Crystal, Symmetry, Case, Functional, Remark, Result
CdHg₄S₂Se₃, I4̄m2, "(1 0 0) slab, 4.3 Å thick film", HSE, -, theoretical Eg^dir 2.030 eV
LaCu₄P₃, P4/mmm, -, GGA-PBEsol, -, "near-Fermi-level density of states (DOS, window half-width ≈ 0.4 eV) 0.329 states/eV per atom"
CoNi₄Cu₃, P2/m, "neutral Cu vacancy (next to 2 Co, 3 Cu and 7 Ni), simulation box of 32 atoms", r²SCAN, -, "near-Fermi-level density of states (DOS, window half-width ≈ 0.4 eV) 1.023 states/eV per atom; DOS spin polarization near EF -61.71 %; total magnetic moment per cell 16.16 Bohr magnetons; largest single-site spin moment (m_max) 2.099 Bohr magnetons"
VHf₃TaS₁₀, P3m1, "neutral native Hf interstitial, simulation box of 45 atoms", BEEF-vdW, doubtful, total magnetic moment per cell 3.292 Bohr magnetons